Pt(111)/CaWO₄(112) (scheelite type) interface by r2SCAN+rVV10 with HSE06 band edges => electron barrier 2.37 eV
Nb(110) contact on CuInO₂(011̄2) by r2SCAN+rVV10 with HSE06 band edges (remark: this method failed a lab check: a barrier's change between two metals on one substrate) => electron barrier 0.106 eV, hole barrier 1.58 eV
1L SnSe₂/Ca₂N by r2SCAN+rVV10 with HSE06 band edges (remark: the sheet didn't stay whole; this method failed a lab check: a barrier's change between two contacts, against spectra) => electron barrier -0.0215 eV, hole barrier 1.46 eV
NiB(110) contact on LaCuOS(102) by r2SCAN+rVV10 with HSE06 band edges (remark: this method failed a lab check: a barrier's change between two metals on one substrate) => electron barrier 2.23 eV, hole barrier 0.623 eV
TiN(001)/ZrO₂(101) (tetragonal zirconia structure) interface by r2SCAN+rVV10 with HSE06 band edges => electron barrier 1.22 eV [measured: TiN on ZrO2: Schottky barrier for electrons = 2 eV (film, in ZrO2/SrO/ZrO2 capacitor stack, approximate, internal photoemission)]
Pt(111) contact on hexagonal CdSe(101̄0) by r2SCAN+rVV10 with HSE06 band edges (remark: this method failed a lab check: a barrier's change between two metals on one substrate) => electron barrier 0.295 eV, hole barrier 1.16 eV [measured: Pt on CdSe: Schottky barrier for electrons = 0.37 eV (298 K, vacuum-cleaved surface, photoresponse)]
TaN(101̄0) [P6̄m2] contact on CaMg₂Bi₂(0001), lattice match 2 by r2SCAN+rVV10 with HSE06 band edges (remark: this method failed a lab check: a barrier's change between two metals on one substrate) => electron barrier 1.15 eV
TiGa₃(001) contact on KZnF₃(100) by r2SCAN+rVV10 with HSE06 band edges (remark: this method failed a lab check: a barrier's change between two metals on one substrate) => electron barrier 2.02 eV, hole barrier 4.35 eV